Simulation summary

| Compound | Case | Functional | Remark | Result |
|---|---|---|---|---|
| aqueous complexation reaction [Ce(H₂O)₈]³⁺ + H₂PO₄⁻ = [Ce(H₂PO₄)(H₂O)₇]²⁺ + H₂O | ligand, in any protonation state: phosphate | r²SCAN-D4/SMD//B3LYP-D4 with 12 explicit outer waters | the same calculation in ωB97M-V/SMD missed its lab check; the method's mean absolute error on like measurements is 1.9 log units; Ce's f orbital was held fixed, which can move it by several kJ/mol | binding constant expressed as log10 K at 25 °C 1.0 |
| aqueous complexation of [Ni(H₂O)₆]²⁺ by C₂H₇NO yielding [Ni(C₂H₇NO)(H₂O)₄]²⁺ + 2 H₂O | ligand, in any protonation state: ethanolamine | ωB97M-V/C-PCM//B3LYP-D4 with no outer waters | the same calculation in ωB97M-V/SMD missed its lab check | binding constant expressed as log10 K at 25 °C 9.8 |
| substitution of C₆H₅N₃ for H₂O in aqueous [Zn(H₂O)₆]²⁺ to form [Zn(C₆H₅N₃)(H₂O)₅]²⁺ | ligand, in any protonation state: benzotriazole | ωB97M-V/SMD//B3LYP-D4 with 12 explicit outer waters | this method missed its lab check; the method's mean absolute error on like measurements is 1.8 log units | binding constant expressed as log10 K at 25 °C -0.1; ΔrG⦵(25 °C) 0.8 kJ/mol |
| solution-phase equilibrium C₅H₇O₂⁻ + [Ca(H₂O)₈]²⁺ ⇌ [Ca(C₅H₇O₂)(H₂O)₅]⁺ + 3 H₂O (solvent: water) | ligand, in any protonation state: acetylacetonate | ωB97M-V/SMD//B3LYP-D4 with 12 explicit outer waters | this method missed its lab check; the method's mean absolute error on like measurements is 1.8 log units | binding constant expressed as log10 K at 25 °C 6.2; ΔrG⦵(25 °C) -35.5 kJ/mol |
| the aqueous equilibrium [Co(H2O)6]²⁺ + SO4²⁻ ⇌ [Co(SO4)(H2O)5] + H2O | ligand, in any protonation state: sulfate | ωB97M-V/SMD//B3LYP-D4 with 12 explicit outer waters | this method missed its lab check; the method's mean absolute error on like measurements is 1.8 log units | binding constant expressed as log10 K at 25 °C 4.7; ΔrG⦵(25 °C) -27.0 kJ/mol |
| complexation reaction [Ru(C₆H₄O₂)(H₂O)₄]⁺ + C₆H₄O₂²⁻ → [Ru(C₆H₄O₂)₂(H₂O)₂]⁻ + 2 H₂O in water | ligand, in any protonation state: catecholate | LC-ωPBE-D3(BJ)/SMD//B3LYP-D4 with no outer waters | the same calculation in ωB97M-V/SMD missed its lab check; the method's mean absolute error on like measurements is 8.8 log units | binding constant expressed as log10 K at 25 °C 34.1 |
| aqueous complexation reaction [Al(H₂O)₆]³⁺ + CH₃O₃S⁻ = [Al(CH₃O₃S)(H₂O)₅]²⁺ + H₂O | ligand, in any protonation state: methanesulfonate | LC-ωPBE-D3(BJ)/SMD//B3LYP-D4 with no outer waters | the same calculation in ωB97M-V/SMD missed its lab check; the method's mean absolute error on like measurements is 8.8 log units | binding constant expressed as log10 K at 25 °C 5.1 |
| aqueous ligand substitution [Cr(H₂O)₆]³⁺ + C₂H₈N₂ → [Cr(C₂H₈N₂)(H₂O)₄]³⁺ + 2 H₂O | ligand, in any protonation state: ethylenediamine | ωB97M-V/SMD//B3LYP-D4 with 12 explicit outer waters | this method missed its lab check; the method's mean absolute error on like measurements is 1.8 log units; a structure keeps a stray imaginary mode | binding constant expressed as log10 K at 25 °C 11.1; ΔrG⦵(25 °C) -63.2 kJ/mol |
| reaction [Ca(H₂O)₉]²⁺ + C₆H₅O₇³⁻ ⇌ [Ca(C₆H₅O₇)(H₂O)₅]⁻ + 4 H₂O in aqueous solution | ligand, in any protonation state: citrate | LC-ωPBE-D3(BJ)/SMD//B3LYP-D4 with no outer waters | the same calculation in ωB97M-V/SMD missed its lab check; the method's mean absolute error on like measurements is 8.8 log units | binding constant expressed as log10 K at 25 °C 18.4 |
| the aqueous equilibrium [Zn(H2O)6]²⁺ + C5H8NO2⁻ ⇌ [Zn(C5H8NO2)(H2O)4]⁺ + 2 H2O | ligand, in any protonation state: L-prolinate | PBE0-D3(BJ)/SMD//B3LYP-D4 with 12 explicit outer waters | the same calculation in ωB97M-V/SMD missed its lab check; the method's mean absolute error on like measurements is 2.2 log units | binding constant expressed as log10 K at 25 °C 9.0 |
| substitution of C₂H₄N₄ for H₂O in aqueous [Co(H₂O)₆]²⁺ to form [Co(C₂H₄N₄)(H₂O)₅]²⁺ | ligand, in any protonation state: 3-amino-1,2,4-triazole | ωB97M-V/SMD//B3LYP-D4 with 12 explicit outer waters | this method missed its lab check; the method's mean absolute error on like measurements is 1.8 log units | binding constant expressed as log10 K at 25 °C 4.8; ΔrG⦵(25 °C) -27.6 kJ/mol |
| [CuF(H₂O)₅]+ + F- = [CuF₂(H₂O)₄] + H₂O (aqueous) | - | PBE0-D3(BJ)/SMD//B3LYP-D4 with no outer waters | the same calculation in ωB97M-V/SMD missed its lab check; the method's mean absolute error on like measurements is 8.8 log units | binding constant expressed as log10 K at 25 °C 13.0 |
| reaction [VF₄(H₂O)₂]⁻ + F⁻ ⇌ [VF₅(H₂O)]²⁻ + H₂O in aqueous solution | - | r²SCAN-D4/SMD//B3LYP-D4 with no outer waters | the same calculation in ωB97M-V/SMD missed its lab check; the method's mean absolute error on like measurements is 8.8 log units | binding constant expressed as log10 K at 25 °C 10.0 |
| solution-phase equilibrium C₅H₇O₂⁻ + [Fe(H₂O)₆]²⁺ ⇌ [Fe(C₅H₇O₂)(H₂O)₄]⁺ + 2 H₂O (solvent: water) | ligand, in any protonation state: acetylacetonate | PBE0-D3(BJ)/SMD//B3LYP-D4 with 12 explicit outer waters | the same calculation in ωB97M-V/SMD missed its lab check; the method's mean absolute error on like measurements is 2.2 log units | binding constant expressed as log10 K at 25 °C 10.4 |
| the aqueous equilibrium [Au(H2O)4]³⁺ + NH3 ⇌ [Au(NH3)(H2O)3]³⁺ + H2O | - | DLPNO-CCSD(T)/CBS//B3LYP-D4 plus ωB97M-V/SMD solvation with no outer waters | the same calculation in ωB97M-V/SMD missed its lab check; the method's mean absolute error on like measurements is 9.5 log units | binding constant expressed as log10 K at 25 °C 23.9 |
| substitution of NH₃ for H₂O in aqueous [Pd(NH₃)₃(H₂O)]²⁺ to form [Pd(NH₃)₄]²⁺ | - | ωB97M-V/SMD//B3LYP-D4 with no outer waters | this method missed its lab check; the method's mean absolute error on like measurements is 8.1 log units | binding constant expressed as log10 K at 25 °C 9.3; ΔrG⦵(25 °C) -53.3 kJ/mol |
| the aqueous equilibrium [Zn(H2O)6]²⁺ + C3H4N2 ⇌ [Zn(C3H4N2)(H2O)5]²⁺ + H2O | ligand, in any protonation state: pyrazole | PBE0-D3(BJ)/SMD//B3LYP-D4 with 12 explicit outer waters | the same calculation in ωB97M-V/SMD missed its lab check; the method's mean absolute error on like measurements is 2.2 log units | binding constant expressed as log10 K at 25 °C 3.0 |
| the aqueous equilibrium [Cd(H2O)7]²⁺ + HO2⁻ ⇌ [Cd(HO2)(H2O)5]⁺ + 2 H2O | ligand, in any protonation state: peroxide | r²SCAN-D4/SMD//B3LYP-D4 with 12 explicit outer waters | the same calculation in ωB97M-V/SMD missed its lab check; the method's mean absolute error on like measurements is 1.9 log units | binding constant expressed as log10 K at 25 °C 3.9 |
| aqueous equilibrium [Ni(H2O)6]²⁺ + C10H12N2O8⁴⁻ ⇌ [Ni(C10H12N2O8)(H2O)]²⁻ + 5 H2O | ligand, in any protonation state: ethylenediaminetetraacetate | r²SCAN-D4/SMD//B3LYP-D4 with no outer waters | the same calculation in ωB97M-V/SMD missed its lab check; the method's mean absolute error on like measurements is 8.8 log units; a species may have a lower form | binding constant expressed as log10 K at 25 °C 46.7 |
| the aqueous equilibrium [Ga(H2O)6]³⁺ + C2H3O2⁻ ⇌ [Ga(C2H3O2)(H2O)5]²⁺ + H2O | ligand, in any protonation state: acetate | r²SCAN-D4/SMD//B3LYP-D4 with 12 explicit outer waters | the same calculation in ωB97M-V/SMD missed its lab check; the method's mean absolute error on like measurements is 1.9 log units; a structure keeps a stray imaginary mode | binding constant expressed as log10 K at 25 °C 4.8 |
| aqueous complexation reaction [Cr(H₂O)₆]³⁺ + H₃SiO₄⁻ = [Cr(H₃SiO₄)(H₂O)₅]²⁺ + H₂O | ligand, in any protonation state: silicate | ωB97M-V/SMD//B3LYP-D4 with 12 explicit outer waters | this method missed its lab check; the method's mean absolute error on like measurements is 1.8 log units | binding constant expressed as log10 K at 25 °C 6.4; ΔrG⦵(25 °C) -36.6 kJ/mol |
| the aqueous equilibrium [Bi(H2O)8]³⁺ + C2H8N2 ⇌ [Bi(C2H8N2)(H2O)5]³⁺ + 3 H2O | ligand, in any protonation state: ethylenediamine | ωB97M-V/SMD//B3LYP-D4 with no outer waters | this method missed its lab check; the method's mean absolute error on like measurements is 8.1 log units | binding constant expressed as log10 K at 25 °C 13.6; ΔrG⦵(25 °C) -77.5 kJ/mol |
| aqueous equilibrium [Hf(H2O)8]⁴⁺ + F⁻ ⇌ [HfF(H2O)7]³⁺ + H2O | - | r²SCAN-D4/SMD//B3LYP-D4 with no outer waters | the same calculation in ωB97M-V/SMD missed its lab check; the method's mean absolute error on like measurements is 8.8 log units | binding constant expressed as log10 K at 25 °C 29.3 |
| aqueous equilibrium [SnF3]⁻ + F⁻ ⇌ [SnF4]²⁻ | - | ωB97M-V/SMD//B3LYP-D4 with 12 explicit outer waters | this method missed its lab check; the method's mean absolute error on like measurements is 1.8 log units | binding constant expressed as log10 K at 25 °C -1.0; ΔrG⦵(25 °C) 5.7 kJ/mol |